Simulation summary

We ran ωB97M-V//ωB97X-D3(BJ) on gaseous AsMe2(SiMe3) (name: dimethyl(trimethylsilyl)arsine) and found that its proportion of As 4p character in the vertically ionised molecular orbital is 65 %, its proportion of C 2p character in the vertically ionised molecular orbital is 9 %, its proportion of H 1s character in the vertically ionised molecular orbital is 8 %, its proportion of Si 3p character in the vertically ionised molecular orbital is 8 %, its proportion of As 4s character in the vertically ionised molecular orbital is 8 % and its root-mean-square (RMS) radius of the orbital from which the electron is removed in vertical ionization is 1.9 angstrom.